Calculated properties

Task: estimate the r2SCAN with HSE06 band edges result for a Tb contact to InAs(001) (remark: this method failed a lab check: a barrier's change between two contacts on one III–V crystal; this method failed a lab check: a barrier's change between two nitrides or other such compounds on Si or Ge; 4f levels left out).
Answer: Schottky barrier Φ_n -0.69 eV and Schottky barrier Φ_p 0.94 eV

Q: What does r2SCAN+rVV10 with HSE06 band edges give for K(110) on Pb-ended PbTiO3(100)?
A: The Schottky barrier Φ_n is 0.37 eV.